At the ωB97X-D3(BJ) level, gaseous HfClBr3⁺ (doublet, cation of: tribromochlorohafnium) shows a minimum Hirshfeld spin population on any Br atom of 0.00 and a highest Hirshfeld atomic spin density on any Br atom of 0.50.
According to ωB97X-D3(BJ), gaseous CF2Br2⁻ (doublet, anion of: dibromodifluoromethane) has a minimum Hirshfeld spin population on any Br atom of 0.19 and a highest Hirshfeld atomic spin density on any Br atom of 0.34.
According to ωB97X-D3(BJ), gaseous COBr2⁺ (doublet, in loosely held pieces, cation of: carbonyl bromide) has a minimum Hirshfeld spin population on any Br atom of 0.00 and a highest Hirshfeld atomic spin density on any Br atom of 1.
At the ωB97X-D3(BJ) level, gaseous WClBr2⁺ (triplet, cation of: dibromochlorotungsten) (remark: a ground state's spin is unsure) shows a minimum Hirshfeld spin population on any Br atom of 0.05 and a highest Hirshfeld atomic spin density on any Br atom of 0.15.
According to ωB97X-D3(BJ), gaseous SbOBr3⁺ (doublet, cation of: tribromooxoantimony) has a minimum Hirshfeld spin population on any Br atom of 0.00 and a highest Hirshfeld atomic spin density on any Br atom of 0.03.
According to ωB97X-D3(BJ), gaseous SiClBr3⁺ (doublet, cation of: tribromochlorosilane) has a minimum Hirshfeld spin population on any Br atom of 0.00 and a highest Hirshfeld atomic spin density on any Br atom of 0.50.
At the ωB97X-D3(BJ) level, gaseous SnClBr3⁻ (doublet, anion of: tribromochlorotin) shows a minimum Hirshfeld spin population on any Br atom of 0.11 and a highest Hirshfeld atomic spin density on any Br atom of 0.25.
At the ωB97X-D3(BJ) level, gaseous ZrClBr3⁺ (doublet, cation of: tribromochlorozirconium) shows a minimum Hirshfeld spin population on any Br atom of 0.00 and a highest Hirshfeld atomic spin density on any Br atom of 0.50.
At the ωB97X-D3(BJ) level, gaseous WClBr4⁻ (triplet, anion of: tetrabromochlorotungsten) shows a minimum Hirshfeld spin population on any Br atom of 0.05 and a highest Hirshfeld atomic spin density on any Br atom of 0.12.
According to ωB97X-D3(BJ), gaseous WCl2Br3⁻ (triplet, anion of: tribromodichlorotungsten) has a minimum Hirshfeld spin population on any Br atom of 0.06 and a highest Hirshfeld atomic spin density on any Br atom of 0.12.
According to ωB97X-D3(BJ), gaseous RhClBr2⁺ (quartet, cation of: dibromochlororhodium) (remark: a ground state's spin is unsure; the ion may have a lower form) has a minimum Hirshfeld spin population on any Br atom of 0.49 and a highest Hirshfeld atomic spin density on any Br atom of 0.52.
At the ωB97X-D3(BJ) level, gaseous RuOBr4⁻ (doublet, anion of: tetrabromooxoruthenium) shows a minimum Hirshfeld spin population on any Br atom of -0.02 and a highest Hirshfeld atomic spin density on any Br atom of 0.04.